When CaGa₂P₂ (space group P6₃/mmc) is calculated with r2SCAN+rVV10, the density-of-states mass of the electrons is 1.43 mₑ, the electron mass in the lightest direction is 0.25 mₑ, the electron mass in the heaviest direction is 1.59 mₑ, the electrons' distance to the next band at their edge is 0.12 eV, the density-of-states mass of the holes is 0.23 mₑ and the hole mass in the lightest direction is 0.10 mₑ.

When LiPbO(OH) (space group Pmn2₁) is calculated with rev-vdW-DF2, the volume is 12.3 Å³ per atom.

When Li3ICl6 (space group P-1) is calculated with r2SCAN+D4, the energy of formation is -1.36 eV per atom.

We ran DFT-PBEsol on ZrSiAs (space group P4/nmm) and found that its energy of formation is -0.85 eV per atom.

We ran r2SCAN, of the electrons alone, at long wavelengths on Fr₂YAcS₄ (space group R-3m) and found that its refractive index is 2.116 and its birefringence is 0.101.

When KIBr2Cl2 (space group I-42m) is calculated with r2SCAN+rVV10, the density is 3.31 g/cm³, the energy above competing phases is 5 meV/atom and the cohesive energy is 2.21 eV/atom.

We ran a calculation of effective masses (r2SCAN on HSE06's structure, without spin-orbit coupling) on Mg2H2Se (space group P-3m1) and found that its mean hole mass in r2SCAN is 0.52 mₑ, its density-of-states mass of the electrons is 1.26 mₑ, its electron mass in the lightest direction is 0.29 mₑ, its electron mass in the heaviest direction is 0.52 mₑ, its electrons' distance to the next band at their edge is 2.02 eV and its density-of-states mass of the holes is 0.51 mₑ.

We ran phonons alone in PBEsol, at 300 K on Ni₂CuAgSn₄ (space group P-3m1) and found that its mean free path of electrons at 300 K is 13.3 nm.

We ran DFT-HSE06 on Ba₇TiSn₆O₂₁ (space group R-3) and found that its calculated band gap with spin-orbit coupling is 3.40 eV, its density is 7.08 g/cm³ and its energy above competing phases is 1 meV/atom.

When Au₂GaAl₃ (space group Pn-3m) is calculated with DFT-r2SCAN, the density is 8.28 g/cm³, the energy above competing phases is 2 meV/atom, the cohesive energy is 3.83 eV/atom and the states at Fermi level is 0.29 per eV per atom.

We ran r2SCAN+rVV10 on ReCu₃Al₂ (space group P4/nmm) and found that its spin polarisation of the current, negative for the minority spin is 0.0 %, its root-mean-square Fermi velocity is 7.13 10⁵ m/s, its lowest plasma frequency of any direction is 1.78 eV, its resistivity times mean free path is 13.6 10⁻¹⁶ Ω m², its resistivity times mean free path, along the best axis is 9.6 10⁻¹⁶ Ω m² and its resistivity times mean free path, along the worst axis is 83.0 10⁻¹⁶ Ω m².

We ran DFT-r2SCAN on CsRaSn₄ (space group F-43m) and found that its density is 6.70 g/cm³, its energy above competing phases is 143 meV/atom, its cohesive energy is 2.85 eV/atom and its states at Fermi level is 0.59 per eV per atom.

We ran DFT-r2SCAN on ScNbN2 (space group R-3m) and found that its energy of formation is -1.74 eV per atom.

When beta-tellurium trioxide is calculated with DFT-r2SCAN, the net moment is 0.00 μB per atom.

When Cd₃Zn₂(PO₄)₂ (space group P2₁/c) is calculated with DFT-HSE06, the calculated band gap is 1.96 eV.

We ran r2SCAN+rVV10 on LiCu₂P₂ (space group I4/mmm) and found that its lowest plasma frequency of any direction is 4.87 eV, its highest plasma frequency of any direction is 5.02 eV, its root-mean-square Fermi velocity is 8.43 10⁵ m/s, its resistivity times mean free path is 17.2 10⁻¹⁶ Ω m², its resistivity times mean free path, along the best axis is 16.7 10⁻¹⁶ Ω m² and its resistivity times mean free path, along the worst axis is 17.4 10⁻¹⁶ Ω m².

We ran rev-vdW-DF2 on SbAsO3 (space group Cc) and found that its net moment is 0.00 μB per atom.

When Be₂ZrF₈ (space group P-42m) (temperature: 300) is calculated with Boltzmann equation in PET-OMAD (on a structure that the potential relaxed and DFT didn't), the mean lattice thermal conductivity at 300 K by the Boltzmann equation in a learned potential is 6.80 W/(m K), the lattice thermal conductivity in its best direction at 300 K by the Boltzmann equation in a learned potential is 8.70 W/(m K), the lattice thermal conductivity in its worst direction at 300 K by the Boltzmann equation in a learned potential is 5.80 W/(m K), the ratio of the best direction's lattice thermal conductivity to the worst's at 300 K by the Boltzmann equation in a learned potential is 1.50, the mean lattice thermal conductivity with one isotope of each element at 300 K by the Boltzmann equation in a learned potential is 6.80 W/(m K) and the mean width of the phonons, as a share of their frequency, at 300 K by the Boltzmann equation in a learned potential is 2.2 %.

We ran DFT-r2SCAN on Ni₂GaAl (space group Fm-3m) and found that its net moment is 0.00 μB per atom.

When RbKWO4 (space group Cmcm) is calculated with DFT-r2SCAN, the volume is 20.5 Å³ per atom.

We ran r2SCAN+rVV10 with independent particles and G0W0's gap on BaNb₂Te₄ (space group Pmm2) (remark: on G0W0's gap) and found that its limiting solar efficiency of a film 500 nm thick is 10.8 %.

We ran DFT-PBEsol on Zr₆PdSb₂ (space group P-62m) and found that its resistivity at 300 K of a square wire 8 nm wide is 26.3 μΩ cm.

We ran r2SCAN+rVV10 on NaBa(N3)2F (space group I4/mcm) and found that its density is 3.05 g/cm³ and its cohesive energy is 4.47 eV/atom.

When K₂In₂Al₃F₁₃ (space group P2/m) is calculated with r2SCAN+rVV10, the density is 3.52 g/cm³, the energy above competing phases is 60 meV/atom and the cohesive energy is 4.81 eV/atom.

We ran DFT-r2SCAN on Zr₂TlN MAX phase and found that its plasma energy in r2SCAN is 3.65 eV, its resistivity at 300 K of a square wire 8 nm wide in r2SCAN is 62.4 μΩ cm, its phonon-limited resistivity at 77 K by Ziman's formula in r2SCAN is 6.06 μΩ cm, its rise of the phonon-limited resistivity with temperature at 300 K is 0.39 % per K, its Drude lifetime of the electrons at 300 K in r2SCAN is 8.5 fs and its ratio of the highest to the lowest resistivity by direction in r2SCAN is 1.2.

We ran DFT-HSE06 on Ba2ScPaO6 (space group R-3) and found that its calculated band gap is 5.41 eV.

We ran a calculation of effective masses (r2SCAN on HSE06's structure, without spin-orbit coupling) on NbSbO4 (space group C2/c) and found that its mean hole mass in r2SCAN is 0.65 mₑ, its density-of-states mass of the electrons is 1.05 mₑ, its electron mass in the lightest direction is 0.32 mₑ, its electron mass in the heaviest direction is 12.06 mₑ, its electrons' distance to the next band at their edge is 0.80 eV and its density-of-states mass of the holes is 0.89 mₑ.

When Sr2YH7 (space group Imm2) is calculated with r2SCAN+rVV10, the volume is 12.9 Å³ per atom.

We ran DFT-r2SCAN on LuPd₂Au (space group P4₂/mmc) and found that its energy of formation is -0.91 eV per atom.

When SrRuSi (space group P4/nmm) is calculated with DFT (LDA), the density is 5.57 g/cm³ and the states at Fermi level is 0.40 per eV per atom.

When Y₂Cu₂In (space group Cmmm) is calculated with DFT-r2SCAN, the density is 6.53 g/cm³, the cohesive energy is 4.12 eV/atom and the states at Fermi level is 0.67 per eV per atom.

We ran DFT-PBEsol on Nb₁₂AlSiSb₂ (space group Fm-3) and found that its bulk modulus is 183 GPa.